DFT results

beta-Si₃N₄ (0001) (clean surface), surface N atom (bonded to 2 Si, and to C of the adsorbate; 0.3 Å below the adsorbate-free surface's top heavy atom) beside intact adsorbed acetic acid, adsorbed at a surface density of 0.67 × 10¹⁴ per cm²
functional: PBEsol ΔSCF on r²SCAN+rVV10 geometries
remark: its lab check passed, but had no case like this; the surface is metastable, as it has a lower form; at best metastable, as a reacted form is lower
nitrogen 1s ionisation energy referred to the adsorbate-free surface's vacuum level after calibration against a single measured line: 403.90 eV
ΔBE(N 1s) vs. the substrate peak: 1.09 eV